At the r2SCAN level, rhombohedral Mg₄ZnTe₅ in R3m shows a density of 4.064 g/cm³, a mean distance to the nearest neighbour of 2.751 Å, a lattice constant a of 4.516 Å, a lattice constant c of 55.58 Å and a mean distance from the Te site to its 4 nearest neighbours of 2.770 Å. At the r2SCAN level, CaLa2Au in R-3m shows a density of 5.726 g/cm³, a mean distance to the nearest neighbour of 3.296 Å, a lattice constant a of 4.056 Å, a lattice constant c of 31.45 Å and a mean distance from the Au site to its 6 nearest neighbours of 3.049 Å. According to r2SCAN, tetragonal TaAgGa in P4/nmm has a density of 11.60 g/cm³, a mean distance to the nearest neighbour of 2.791 Å, a lattice constant a of 3.388 Å, a lattice constant c of 8.944 Å and a mean distance from the Ta site to its 9 nearest neighbours of 2.789 Å. At the HSE06 level, KCs2F3 in I4/mmm shows a density of 3.028 g/cm³, a mean distance to the nearest neighbour of 2.896 Å, a lattice constant c of 18.32 Å and a mean distance from the Cs site to its 5 nearest neighbours of 2.816 Å. At the r2SCAN level, hexagonal ScAg₂Al₃ in P6/mmm shows a density of 5.302 g/cm³, a mean distance to the nearest neighbour of 2.727 Å, a lattice constant a of 5.348 Å, a lattice constant c of 4.320 Å and a mean distance from the Ag site to its 6 nearest neighbours of 2.655 Å. According to r2SCAN, cubic Ta₂RuRh in Fm3̄m has a density of 14.76 g/cm³, a mean distance to the nearest neighbour of 2.744 Å, a lattice constant a of 6.338 Å and a mean distance from the Ta site to its 8 nearest neighbours of 2.744 Å. According to r2SCAN, rhombohedral In₃Ga₂AsSb₄ in R3m has a density of 5.548 g/cm³, a mean distance to the nearest neighbour of 2.668 Å, a lattice constant a of 4.454 Å, a lattice constant c of 54.66 Å and a mean distance from the Ga site to its 4 nearest neighbours of 2.668 Å. According to r2SCAN, orthorhombic Sr₂ZnBiAs in Cmc2₁ has a density of 5.600 g/cm³, a mean distance to the nearest neighbour of 2.791 Å, a lattice constant a of 4.475 Å, a lattice constant b of 18.77 Å, a lattice constant c of 7.407 Å and a mean distance from the Bi site to its 2 nearest neighbours of 2.708 Å.